Calculated properties

FeSi-type RuSi, temperature: 300, doping: 20
functional: r2SCAN meta-GGA
complexity factor with 10²⁰ electrons per cm³ at 300 K: 14.3
ratio of the best axis's peak power factor with electrons at 300 K to the worst axis's at that doping: 1.0
complexity factor with 10²⁰ holes per cm³ at 300 K: 2.9
ratio of the best axis's peak power factor with holes at 300 K to the worst axis's at that doping: 1.0